{"formula": "SrZrNi4P4", "sg": "C2/m", "case": "at 3 GPa", "xc": "DFT (PBEsol)", "distance from Ni to its farthest first-shell neighbor [Å]": 2.332, "volumetric strain [%]": -1.813}